When N diffusion along the coincidence interface of Ru(0001) with N-terminated WC-type TaN(0001) (matched at 16:13 surface cells, rotated by 13.9°, TaN strained by 2.2% and 2.2%) is calculated with RPBE (remark: the same calculation in r2SCAN missed its lab check; an idealized interface; some host atoms leave their sites in the lowest form), the nitrogen interstitial migration energy in the [2-1-10] direction is 1.10 eV and the nitrogen interstitial migration energy in the [01-10] direction is 1.10 eV.